Simulation summary

Formula; Symmetry; System; Functional; Remark; Result
NaSn5; P-421m; r2SCAN structure; r2SCAN + Boltzmann transport with a constant mean free path; "this method missed its lab check; so anisotropic that a polycrystal's value can lie far from the mean"; "low-field Hall coefficient R0 for H ∥ a at T = 295 K -30.4 ×10⁻¹⁰ m³/C; ordinary weak-field Hall coefficient at 295 K with the field along the c axis (negative for electron-like carriers) -0.932 ×10⁻¹⁰ m³/C; direction-averaged ordinary low-field Hall coefficient RH at 295 K (negative for electrons) -20.6 ×10⁻¹⁰ m³/C"
HgNa2Pb; Cmcm; crystal structure from r²SCAN, lattice constants ordered c < b < a; r2SCAN + Boltzmann transport with a constant mean free path; "this method missed its lab check; a component's sign depends on the scattering that is assumed; so anisotropic that a polycrystal's value can lie far from the mean"; "low-field Hall coefficient R0 for H ∥ a at T = 295 K 13.7 ×10⁻¹⁰ m³/C; normal Hall coefficient at 295 K (low field along b, negative for n-type conduction) 74.6 ×10⁻¹⁰ m³/C; ordinary weak-field Hall coefficient at 295 K with the field along the c axis (negative for electron-like carriers) 68.0 ×10⁻¹⁰ m³/C; direction-averaged ordinary low-field Hall coefficient RH at 295 K (negative for electrons) 52.1 ×10⁻¹⁰ m³/C"
BaSn2Zn2; P4/nmm; r2SCAN-optimized geometry; LAK + Boltzmann transport with a constant relaxation time; "the same calculation in r2SCAN missed its lab check on Hall coefficients for a constant mean free path; may not be converged; so anisotropic that a polycrystal's value can lie far from the mean"; "low-field Hall coefficient R0 for H ∥ a at T = 295 K 3.35 ×10⁻¹⁰ m³/C; ordinary weak-field Hall coefficient at 295 K with the field along the c axis (negative for electron-like carriers) 1.09 ×10⁻¹⁰ m³/C; direction-averaged ordinary low-field Hall coefficient RH at 295 K (negative for electrons) 2.60 ×10⁻¹⁰ m³/C"
B4Ti3; Immm; lattice constants ordered as a < b < c; r2SCAN + Boltzmann transport with electron-phonon scattering; "this method missed its lab check on Hall coefficients for a constant mean free path; so anisotropic that a polycrystal's value can lie far from the mean; may not be converged"; "low-field Hall coefficient R0 for H ∥ a at T = 295 K 1.54 ×10⁻¹⁰ m³/C; normal Hall coefficient at 295 K (low field along b, negative for n-type conduction) 0.333 ×10⁻¹⁰ m³/C; ordinary weak-field Hall coefficient at 295 K with the field along the c axis (negative for electron-like carriers) -0.049 ×10⁻¹⁰ m³/C; direction-averaged ordinary low-field Hall coefficient RH at 295 K (negative for electrons) 0.609 ×10⁻¹⁰ m³/C; phonon-limited Hall mobility at 295 K from direction-averaged transport coefficients 4.8 cm²/Vs"
MgNi2P; Pnma; crystal structure from r²SCAN, lattice constants ordered c < b < a; HSE06 + Boltzmann transport with a constant mean free path; "the same calculation in r2SCAN missed its lab check; a component's sign depends on the scattering that is assumed; so anisotropic that a polycrystal's value can lie far from the mean"; "low-field Hall coefficient R0 for H ∥ a at T = 295 K 1.93 ×10⁻¹⁰ m³/C; normal Hall coefficient at 295 K (low field along b, negative for n-type conduction) 1.61 ×10⁻¹⁰ m³/C; ordinary weak-field Hall coefficient at 295 K with the field along the c axis (negative for electron-like carriers) 7.44 ×10⁻¹⁰ m³/C; direction-averaged ordinary low-field Hall coefficient RH at 295 K (negative for electrons) 3.66 ×10⁻¹⁰ m³/C"
CoPW; Pnma; geometry optimized at the r²SCAN level, axis convention b < a < c; r2SCAN + spin-orbit coupling + Boltzmann transport with a constant relaxation time; "the same calculation in r2SCAN missed its lab check on Hall coefficients for a constant mean free path; the mean Hall coefficient's sign depends on the scattering that is assumed; so anisotropic that a polycrystal's value can lie far from the mean"; "low-field Hall coefficient R0 for H ∥ a at T = 295 K 5.31 ×10⁻¹⁰ m³/C; normal Hall coefficient at 295 K (low field along b, negative for n-type conduction) -2.65 ×10⁻¹⁰ m³/C; ordinary weak-field Hall coefficient at 295 K with the field along the c axis (negative for electron-like carriers) 1.58 ×10⁻¹⁰ m³/C; direction-averaged ordinary low-field Hall coefficient RH at 295 K (negative for electrons) 1.42 ×10⁻¹⁰ m³/C"
CsCl-type AgY; -; -; r2SCAN + Boltzmann transport with electron-phonon scattering; this method missed its lab check on Hall coefficients for a constant mean free path; "ordinary low-field Hall coefficient RH at 295 K (negative for electrons) 1.18 ×10⁻¹⁰ m³/C; Hall mobility limited by electron-phonon scattering at T = 295 K 6.8 cm²/Vs"
AsNbNi; Pnma; geometry optimized at the r²SCAN level, axis convention b < a < c; r2SCAN + Boltzmann transport with a constant mean free path; "this method missed its lab check; the bands' parts of the mean Hall coefficient nearly cancel, so unequal scattering could change even its sign"; "low-field Hall coefficient R0 for H ∥ a at T = 295 K 25.9 ×10⁻¹⁰ m³/C; normal Hall coefficient at 295 K (low field along b, negative for n-type conduction) 34.3 ×10⁻¹⁰ m³/C; ordinary weak-field Hall coefficient at 295 K with the field along the c axis (negative for electron-like carriers) -11.5 ×10⁻¹⁰ m³/C; direction-averaged ordinary low-field Hall coefficient RH at 295 K (negative for electrons) 16.2 ×10⁻¹⁰ m³/C"
I2La2P; P-3m1; r2SCAN-optimized geometry; r2SCAN + spin-orbit coupling + Boltzmann transport with a constant mean free path; "the same calculation in r2SCAN missed its lab check; without dispersion, so weakly bound layers or chains may lie too far apart; so anisotropic that a polycrystal's value can lie far from the mean; numerically unsure, as it hardly conducts in one direction"; "low-field Hall coefficient R0 for H ∥ a at T = 295 K -5.43 ×10⁻¹⁰ m³/C; ordinary weak-field Hall coefficient at 295 K with the field along the c axis (negative for electron-like carriers) -10.2 ×10⁻¹⁰ m³/C; direction-averaged ordinary low-field Hall coefficient RH at 295 K (negative for electrons) -7.01 ×10⁻¹⁰ m³/C"
hcp Hf; -; -; PBEsol + Boltzmann transport with electron-phonon scattering; the same calculation in r2SCAN missed its lab check on Hall coefficients for a constant mean free path; "low-field Hall coefficient R0 for H ∥ a at T = 295 K -1.86 ×10⁻¹⁰ m³/C; ordinary weak-field Hall coefficient at 295 K with the field along the c axis (negative for electron-like carriers) 1.56 ×10⁻¹⁰ m³/C; direction-averaged ordinary low-field Hall coefficient RH at 295 K (negative for electrons) -0.719 ×10⁻¹⁰ m³/C; phonon-limited Hall mobility at 295 K from direction-averaged transport coefficients 2.5 cm²/Vs"
CPbTi2 MAX phase; -; r2SCAN-optimized geometry; r2SCAN + spin-orbit coupling + Boltzmann transport with a constant relaxation time; "the same calculation in r2SCAN missed its lab check on Hall coefficients for a constant mean free path; so anisotropic that a polycrystal's value can lie far from the mean"; "low-field Hall coefficient R0 for H ∥ a at T = 295 K -7.15 ×10⁻¹⁰ m³/C; ordinary weak-field Hall coefficient at 295 K with the field along the c axis (negative for electron-like carriers) -1.81 ×10⁻¹⁰ m³/C; direction-averaged ordinary low-field Hall coefficient RH at 295 K (negative for electrons) -5.37 ×10⁻¹⁰ m³/C"
BaGe; Cmcm; axes c < a < b; PBEsol + Boltzmann transport with electron-phonon scattering; "the same calculation in r2SCAN missed its lab check on Hall coefficients for a constant mean free path; so anisotropic that a polycrystal's value can lie far from the mean"; "low-field Hall coefficient R0 for H ∥ a at T = 295 K -33.5 ×10⁻¹⁰ m³/C; normal Hall coefficient at 295 K (low field along b, negative for n-type conduction) 1.66 ×10⁻¹⁰ m³/C; ordinary weak-field Hall coefficient at 295 K with the field along the c axis (negative for electron-like carriers) -22.9 ×10⁻¹⁰ m³/C; direction-averaged ordinary low-field Hall coefficient RH at 295 K (negative for electrons) -18.2 ×10⁻¹⁰ m³/C; phonon-limited Hall mobility at 295 K from direction-averaged transport coefficients 28 cm²/Vs"